Simulation summary

ordered W0.5Mo0.5S2 [P-6m2], I dopant on a S site (IS) (next to 3 W), substitution level 1/16 by rVV10 => substitutional energy 2.3 eV
cubic SrTiO3 [Pm-3m], In substituting for Ti, 1 in 8 by WC (remark: doubtful: it includes the strain energy of another functional's geometry) => substitutional energy 7.8 eV
2H-PbI2 [P-3m1], Ga substituting for Pb, under -0.75% of biaxial strain in the (0001) plane, 1 in 9 by PBEsol+D3(BJ) (remark: doubtful: it includes the strain energy of another functional's geometry) => substitutional energy 1.1 eV
MgZnO2 [R-3m], F substituting for O, under -1.5% of biaxial strain in the (0001) plane ({111} on the underlying cubic axes), 1 in 26 by PBE (remark: doubtful: it includes the strain energy of another functional's geometry) => substitutional energy 1.0 eV
AuGaAl [I-4m2], Si dopant on a Ga site (SiGa), +4.5% biaxial strain in the (001) plane, 1/8 doping by PET-OMAD-S (machine-learned potential) => substitutional energy 0.4 eV
GeC3O8 [C2], B dopant on a C site (BC) (site 2 of 2), substitution level 1/6 by PBEsol => substitutional energy -2.7 eV
La3Al11 [C2/m], Ge dopant on an Al site (GeAl) (12-fold site), substitution level 1/22 by r2SCAN => substitutional energy 0.2 eV
HfTa3C4 [Pm-3m], B substituting for C (next to 6 Ta), 1 in 16 by PBE (remark: doubtful) => substitutional energy -0.1 eV
Nb2SC MAX phase, P dopant on a C site (PC), substitution level 1/8 by PBEsol => substitutional energy 0.8 eV
ScCu3In2O6 [C2/m], N dopant on an O site (NO) (site 1 of 2), substitution level 1/18 by r2SCAN (remark: doubtful: it includes the strain energy of another functional's geometry) => substitutional energy 4.2 eV
AuSn2 [Pbca], In substituting for Sn (site 1 of 2), 1 in 16 by r2SCAN+rVV10 (remark: doubtful: it includes the strain energy of another functional's geometry) => substitutional energy 0.0 eV
beta-silicon nitride [P63/m], C dopant on a N site (CN) (site 1 of 2), substitution level 1/16 by AM05 (remark: doubtful: it includes the strain energy of another functional's geometry) => substitutional energy 4.0 eV
LuAu3Al7 [R-3c], Li dopant on an Au site (LiAu), substitution level 1/12 by PET-OMat-S (machine-learned potential) => substitutional energy 1.9 eV
MnSe [R-3m], Cl substituting for Se, 1 in 14 by PBEsol => substitutional energy 0.2 eV
TaMoS4 [P-6m2], Sb dopant on a S site (SbS) (next to 3 Ta), substitution level 1/16 by rev-vdW-DF2 => substitutional energy 2.4 eV
CaBe2Ge2 [P4/nmm], Hf dopant on a Ca site (HfCa), substitution level 1/8 by PBE => substitutional energy 1.5 eV
zinc-blende BP [F-43m, no. 216], Zn atom occupying a B lattice site, 1 in 27 by r2SCAN (remark: doubtful) => substitutional energy 3.1 eV
rock salt zirconium carbide, Y dopant on a Zr site (YZr), substitution level 1/16 by PET-OMat-S (machine-learned potential) => substitutional energy 1.7 eV
alpha-gallium nitride, Sb dopant on a Ga site (SbGa), +0.75% biaxial strain in the (0001) plane, 1/18 doping by PBE => substitutional energy 4.2 eV
face-centered cubic ruthenium, Zn substitutional (ZnRu), substitution level 1/27 by PBEsol (remark: doubtful: it includes the strain energy of another functional's geometry) => substitutional energy 0.1 eV
strontium nitride chloride [R-3m], In dopant on a Sr site (InSr), substitution level 1/14 by r2SCAN+rVV10 (remark: doubtful: it includes the strain energy of another functional's geometry) => substitutional energy 2.1 eV
Ge3As4 [P31c], O dopant on an As site (OAs) (site 2 of 4), substitution level 1/16 by PBEsol => substitutional energy -1.3 eV
BaSrZrTiO6 [P42/m], Hf dopant on a Zr site (HfZr), substitution level 1/4 by PBEsol (remark: doubtful) => substitutional energy -0.2 eV
ordered PtGe0.5Si0.5 [Pmn21], Al dopant on a Ge site (AlGe), substitution level 1/8 by PBEsol => substitutional energy -1.2 eV